First-principles data

Q: What does DFT-PBEsol give for ZrO2:Al,H (antipolar Pbca, Al = 6.25% of cations, H = 3.12% of anions) (stress-free, one quasi-random Zr30Al2O62H2 cell) (remark: not checked against measurements)?
A: The energy above the polar orthorhombic phase (Pca2_1) is 5.7 meV per formula unit.

Q: What does optB88-vdW on rev-vdW-DF2 geometries give for an ordered monolayer of the carboxylic acid C13H23F3O2 (R-COOH → RCOO* + ½ H2, R = 12,12,12-trifluorododecyl) on unmodified iridium (111) (3.14 molecules per nm², 1 per cell) (remark: this kind of calculation missed its lab check; such changes were mostly too negative; noisy by about 0.05 eV)?
A: The work function difference (coated minus uncoated) is -1.22 eV.

Task: estimate the DFT-r2SCAN result for Cr migration by the vacancy mechanism in ZrSi2 (Cmcm) (on Zr's site, paired with a vacancy of Zr, axes c < a < b).
Answer: q_Bader(Cr) at the transition state 0.58 e, local magnetic moment on Cr in the transition state 2.49 μB, transition-state relaxation volume -0.9 Å3 and nearest chromium-silicon distance at the transition state 2.31 angstrom

Task: estimate the RPBE on r²SCAN geometries result for Ir diffusion via vacancies in Ru2Al3 (I4/mmm, #139) (on Ru's site, paired with a vacancy of Ru) (remark: not checked against measurements).
Answer: vacancy–solute binding energy, positive for attraction 0.08 eV

Q: What does PBE0-D3(BJ)/SMD//B3LYP-D4 give for the breaking of the Ge-O bond by aqueous F⁻ in germanium silicate modeled as the cluster GeF3-OSi(OH)3 (3 further explicit waters, etchant at 1 mol/L, associative path) (remark: this method missed its lab check)?
A: The largest free energy barrier at 25 °C measured from the reactants or any preceding minimum is 35.1 kJ/mol and the log10 of the pseudo-first-order Eyring rate constant per bond in s⁻¹ at 25 °C and 1 mol/L etchant is 6.7.

Q: What does harmonic transition-state theory on rev-vdW-DF2 give for the reaction Al(Me-amd)(C2H5)2* → Al(Me-amd)(C2H5)* + C2H5* on Al-terminated RuAl(100) (Me-amd: N,N'-dimethylacetamidinate) (remark: this method missed its lab check on barriers)?
A: The log10 of the reactive sticking coefficient at 300 °C is 0.0.

Task: estimate the HISS result for Mn replacing Hf in hafnon (HfSiO4) (net spin 3 μB at charge 0 and 4 μB at charge -1) (remark: such values missed their lab check).
Answer: vertical luminescence energy for conduction-band electron capture, initial defect charge 0 5.23 eV, vertical optical ionization energy, electron to the conduction band, initial charge state -1 8.04 eV, vertical emission energy for radiative hole capture at charge state -1 0.17 eV and vertical absorption energy for exciting a valence band electron to the defect at charge 0 2.97 eV

Task: estimate the r²SCAN + T-matrix and Boltzmann transport result for Ti on Ga's site in zinc-blende GaAs (F-43m) (neutral, 1 unpaired electron, 1e20 defects/cm³, 300 K, relaxation-time approximation) (remark: this method missed its lab check; leaves out scattering by the defect's spin or reorientation).
Answer: ν at 50% cumulative κ_L 1.7 THz and phonon mean free path at 50% cumulative thermal conductivity 110 nm